Computed values

According to HSE06 hybrid DFT, trigonal NaLiCuF6(11-20) (P312) (film 7.5 angstroms in thickness) has an ionization energy of 9.02 eV.

At the DFT (PBEsol) level, orthorhombic Cd2OSe(100) (Pnma) (film 12.0 angstroms in thickness) shows an ionization energy of 4.99 eV.